DFT results

Compound  Space group  Method  Bulk modulus [GPa]
orthorhombic O3 Ti1 Tl2  Pnma  r2SCAN+rVV10  34
CaSc8SiS10  P-1  DFT-r2SCAN  74
cubic Ni3 Sb1  Pm-3m  DFT-r2SCAN  187
trigonal Co5 Ge1 Rh6  P-3m1  DFT-r2SCAN  204
orthorhombic Ag1 Ba2 Cu3  Imm2  DFT-r2SCAN  42
monoclinic Ba1 Ca1 In2 Pd3 Pt1 Tl2  Pm  DFT-PBEsol  73
Cs2La4IrSi11  P-6m2  DFT-r2SCAN  61
orthorhombic F1 O3 Sb1 Zn1  Immm  r2SCAN+rVV10  181